Simulation summary

Calculations on the reaction Cu(dmap)* → Cu* + dmap* on Al/Cu-terminated η2-CuAl(001) (axes b < c < a) (dmap: 1-dimethylamino-2-propoxide) with RPBE//rev-vdW-DF2 (remark: this method puts whole depositions too far uphill) yield a reaction energy at infinite separation of the adsorbed species of 0.25 eV.
With HSE06, we obtain for an As3≡Ga• dangling bond near the HfO2/GaAs(110) interface (1.0 Å into the GaAs from interface 2, the lower (110) face of GaAs against HfO2, total charge 0, reaction: Ga• + HCl → Ga-Cl + H) (remark: one path at one site in one model; the released atom ends up bonded, not free; an end point may not be fully relaxed; not checked against measurements) an initial-state energy, E_IS, with the lone neutral dangling bond and HCl in the gas phase as the energy zero of 1.24 eV, a saddle-point energy relative to the neutral dangling bond and HCl at infinite separation of 1.60 eV and a relative energy of the final state (zero: separated neutral dangling bond and HCl gas molecule) of 0.26 eV.
With r2SCAN with HSE06 band edges, we obtain for Sn on Sb's site in Al8SbAs7 (F-43m) (an ordered alloy, in the growth that favours it most, with chemical potentials relative to the elements of 0 eV for Sn and -0.54 eV for Sb) (remark: not checked against measurements) a formation energy at the VBM for charge state 0 of 1.29 eV, a formation energy at the VBM for charge state -1 of 2.10 eV and a formation energy for E_F in the middle of the band gap of 1.28 eV.
With r2SCAN, we obtain for the 12 non-hydroxyl O atoms (those within 4 Å of the defect) at interstitial H (charge -1; as a hydroxyl; nearest metals Zn at 2.4 Å, Ga at 2.5 Å, Ga at 2.6 Å, Zn at 2.6 Å and Ga at 2.9 Å) in a-Ga-Zn-O (cation ratio Ga:Zn = 1:1) (remark: not checked against measurements; a learned potential made the glass; metals trap two of the electrons; without the cell's charged background, about 0.2 eV higher per unit of positive charge) an initial-state contribution to the mean oxygen 1s binding-energy shift from the same atoms in the absence of the defect of -0.01 eV.
With r2SCAN ΔSCF, we obtain for the metal atom (of those within 4 Å) whose 1s level changes most at interstitial H (charge +1) in amorphous In-Ga-Zn oxide (In:Ga:Zn = 2:1:2) (remark: not checked against measurements; a learned potential made the glass; without the cell's charged background, about 0.2 eV higher per unit of positive charge; some sites include a lasting rearrangement of the glass) an In 3d core-level shift (CLS) averaged over 12 In sites and referenced to the mean In binding energy in the defect-free film of 0.30 eV, an In 3d XPS binding-energy shift from the element's average in the defect-free film (lowest of 12 sites occupied by In) of -0.09 eV, a shift in In 3d core-electron binding energy (ΔCEBE) from the In average of the film without defects, maximum of 12 indium sites of 0.65 eV, an average In 3d chemical shift for indium bonded to 5 O (6 sites, relative to the mean indium binding energy in the defect-free film) of 0.38 eV and an average In 3d chemical shift for indium bonded to 6 O (5 sites, relative to the mean indium binding energy in the defect-free film) of 0.15 eV.
Calculations on Te on O's site in α-Al2O3 (R-3c) (net spin 0 μB at charge 0 and 1 μB at charge -1) with DD-r2SCAN (remark: one charge is never the lowest (negative U)) yield a mass-weighted displacement ΔQ between charge states 0 and -1 of 6.88 amu^½ Å and a largest single-atom relaxation between charge states 0 and -1 of 0.82 Å.
With r2SCAN ΔSCF, we obtain for a Ga atom (with a share of the trapped electrons; neighbours O at 1.90, 1.90, 2.02 and 2.18 Å; nearest metal In at 2.65 Å; 1.71 Å from the defect) at an O vacancy with one H 3.3 Å away (charge -1; as H on metal; the missing O was bonded to 1 In and 2 Ga; the metals nearest to the vacant site are In at 1.5 Å, Ga at 1.7 Å, Ga at 2.7 Å, Ga at 3.5 Å and In at 3.7 Å) in a-In-Ga-O (cation ratio In:Ga = 1:1) (remark: not checked against measurements; a learned potential made the glass; metals trap two of the electrons, and in HSE06 such forms are almost never as stable as charge +1; without the cell's charged background, about 0.2 eV higher per unit of positive charge) a Ga 2p core-level shift (CLS) from the mean Ga binding energy in the pristine film of -0.33 eV.
Calculations on a nearest-neighbor Al_Hf–C_O pair in ordered Hf0.5Zr0.5O2 (#7) (polar orthorhombic phase, Hf and Zr in alternate (001) planes, charge 0, at a 3-fold site of O, C1 symmetry, local vibrational mode: the highest of 2, shared by the defect's C and Al) with r2SCAN (remark: its lab check passed, but had no case like this) yield a harmonic vibrational frequency of 860 cm^-1 and a harmonic frequency with ¹³C substituted for ¹²C at the defect C atom of 842 cm^-1.
Calculations on the reaction Si* + 4 HCOOH(g) → Si vacancy holding 4 H + Si(HCOO)4(g) at a top Si atom (originally bonded to 4 O) on amorphous SiO2 bearing 1.4 free OH groups per nm² (in-plane supercell area: 1.45 nm2) with r2SCAN+rVV10 (remark: this method missed its lab check on which materials etch; a state may be metastable; another Si also takes a fifth neighbour, which the equation doesn't show; one patch of a glass that a learned potential made; the site is in a strained three-membered ring; the surface is metastable, as it has a lower form) yield an overall reaction energy per atom removed of -1.62 eV.
Calculations on the elementary step HCOOH* → HCOO* + H* on Br-covered Mo(321) with 6.3 preadsorbed Br atoms per nm² (periodic surface cell of 1.11 square nanometres) with optB88-vdW//rev-vdW-DF2 (remark: the same calculation in rev-vdW-DF2 missed its lab check on clean surfaces' barriers; any barrier to entering the layer is left out) yield a transition-state energy referenced to the vapour-phase reactant of -0.58 eV.
With HSE06, we obtain for a Cl_i center in ferroelectric lithium niobate (remark: a lower state may be missing; the guest may have taken a host atom's site; a further charge may be stable; this method missed its lab check) a highest stable charge state of 5 e.
With PBEsol ΔSCF on r2SCAN+rVV10 geometries, we obtain for an N atom (in F2HN, which has no bond to the surface; bonded to H and 2 F; donating an H bond to N) of reacted NF3 (split into F2HN (with H from the slab, with no bond to the surface) and F (on Ti)) on NH-terminated TiN(111) (1 ML of NH on the sites of the next N layer) (surface coverage 1.08 nm⁻²) (remark: its lab check passed, but had no case like this; an idealized termination; other products may be lower; a charge-transfer final state, so the main line may lie higher) a N 1s BE (vs. E_F, one-point calibration to experiment) of 402.29 eV and a XPS chemical shift of N 1s from the substrate component of 4.85 eV.